Computed values

formula, case, theory, remark, binding energy (positive if bound) relative to 2 separate atoms of interstitial H 5.5 Å into the Si (Fermi level at the VBM of Si) [eV], binding energy (positive if bound) relative to 2 separate atoms of interstitial H 5.5 Å into the Si (Fermi level at mid-gap of Si) [eV], binding energy (positive if bound) relative to 2 separate atoms of interstitial H 5.5 Å into the Si (Fermi level at the CBM of Si) [eV]
near-interface O vacancy complexed with 2 H atoms at Si4O5N2/Si(001), "0.6 Å deep in Si, measured from interface 2", r2SCAN meta-GGA, one site in one model; a nearby site is lower; a lower state of another sort isn't counted; not checked against measurements, 1.77, 2.53, 2.66